DFT results

hexagonal HfN (hafnium nitride) (space group No. 194), substitutional Se on the N site, sublattice concentration 1/24 by PBEsol => ΔE_sub 4.9 eV
rhombohedral Ga2AlAs3 (space group No. 146), substitutional Cd on the Al site (site 2 of 2), sublattice concentration 1/4 by PBEsol => ΔE_sub 1.4 eV
orthorhombic Eu2OI2 (space group No. 72), substitutional F on the O site, sublattice concentration 1/6 by r2SCAN => ΔE_sub 0.3 eV
tetragonal Rb2TeO2F4 (space group No. 87), substitutional Ba on the Rb site, sublattice concentration 1/8 by MACE-MPA-0 (machine-learned potential) => ΔE_sub -2.9 eV
tetragonal LaAu2Ge2 (space group No. 139), substitutional Cu on the Au site, sublattice concentration 1/10 by MACE-MPA-0 (machine-learned potential) => ΔE_sub 0.1 eV
Nb2WAlC2 (space group P63mc), Sn substituting for Al, 1 in 8 by PBEsol => ΔE_sub 0.7 eV
ZnGeO3 (space group Pnma), S substituting for O (4-fold site), 1 in 24 by HSE06 => ΔE_sub 3.9 eV
Mg3SnSe4 (space group I-42m), Cu substituting for Sn, 1 in 5 by MS-B86bl (remark: doubtful: it includes the strain energy of another functional's geometry) => ΔE_sub 0.2 eV